| compound | symmetry | functional | 11 component of the elastic stiffness tensor in Voigt notation [GPa] | 12 component of the elastic stiffness tensor in Voigt notation [GPa] | 13 component of the elastic stiffness tensor in Voigt notation [GPa] | 33 component of the elastic stiffness tensor in Voigt notation [GPa] | 44 component of the elastic stiffness tensor in Voigt notation [GPa] |
|---|---|---|---|---|---|---|---|
| hexagonal Cs1 Nd1 O2 | P6_3/mmc | DFT (r2SCAN) | 168 | 54.9 | 32.4 | 125 | 19.2 |